First-principles data

DD-r2SCAN run on α-Al2O3 in R-3c, vacancy of Al, net spin 2 μB at charge -1 and 1 μB at charge -2, in a metastable form at charge -1 finished: (−1/−2) CTL above the VBM = 2.72 eV, (−1/−2) CTL below the CBM = 7.43 eV
r2SCAN with HSE06 band edges run on HfZrO4 in Cmmm, P on O's site, on the 4g site with 1 Hf + 2 Zr neighbours at a mean 2.10 Å (remark: an unsure finite-size correction; the host's gap may be too narrow; this method missed its lab check) finished: (+5/+3) CTL above the VBM = 2.97 eV, (+5/+3) CTL below the CBM = 2.33 eV
r2SCAN+rVV10 with spin–orbit coupling run on Sn on B's site beside Cl on N's site in free-standing monolayer h-BN (remark: such values missed their lab check) finished: (+1/0) CTL above the VBM = 0.69 eV, ε(+1/0) − E_vac = -5.35 eV, (0/−1) CTL above the VBM = 3.06 eV, ε(0/-1) − E_vac = -2.98 eV
DFT-HSE06 run on O on S's site beside O on S's site in the same plane in free-standing monolayer 2H-MoS2 (remark: depends on the cell's size; such values missed their lab check) finished: (+1/0) CTL above the VBM = -0.21 eV, (+1/0) CTL below the CBM = 2.44 eV, ε(+1/0) − E_vac = -6.59 eV